First-principles data

We ran HSE06 on a Ca–vacancy defect pair (Ca_Ga–Vac_Ga) in β-Ga2O3 (charge -1, spin 1/2, on the Ga site with 4 O at a mean 1.84 Å and the Ga site with 6 O at a mean 2.00 Å, about C1 symmetry, nucleus: O with 3 Ga at 1.83 to 1.95 Å, 2.56 Å from the atom with the most spin) and found that its p-orbital spin population in the atom's PAW sphere is 0.009 electrons.
We ran HSE06 on In replacing Zr (In_Zr) in baddeleyite (ZrO2) (charge +1, spin 1, about C1 symmetry, nucleus: O with 3 Zr at 2.10 to 2.17 Å and 1 O at 2.32 Å, 5.07 Å from the atom with the most spin) (remark: a lower, rearranged state exists) and found that its p-orbital spin population in the atom's PAW sphere is 0.256 electrons.